First-principles data

formula & case & method & remark & cation sublattice layer spacing L1–L2 (L1 at the surface, both faces averaged) [angstrom] & cation sublattice layer spacing L2–L3 (L1 at the surface, both faces averaged) [angstrom] \\
\hline
isolated slab with 4 metal-atom layers built from bulk P21/c ZrO$_{2}$ in the ($\bar{1}$01) orientation & no adsorbates & r2SCAN+rVV10 & not checked against measurements; the film left that phase as it relaxed, and what it became depends on the search & 1.798 & 1.656 \\